HSE12s run on coesite (silica) in C2/c, substitutional Se impurity at the Si site (site 2 of 2), 1 in 8 finished: computed widest gap in the density of states around EF = 5.755 eV, computed HOMO-LUMO gap = 5.755 eV; vs experiment: undoped SiO2 (phase not stated): band gap 9.2 eV
mBJ run on BiHgNaF6 in P3 finished: computed widest gap in the density of states around EF = 5.110 eV, computed HOMO-LUMO gap = 5.110 eV
HSE06 run on PbN2S2 in P212121, substitutional Se impurity at the S site (1-fold site), 1 in 16 finished: computed widest gap in the density of states around EF = 1.735 eV, computed HOMO-LUMO gap = 1.735 eV
PBEsol+D3 run on 2H-CuAlO2 in P63/mmc, Te substituting for Al, 1 in 8 finished: computed widest gap in the density of states around EF = 1.376 eV, computed HOMO-LUMO gap = 0.000 eV